DFT results

[r²SCAN] TaNbAsN (#8): mean bond length between the N site and its 6 nearest neighbours = 2.300 Å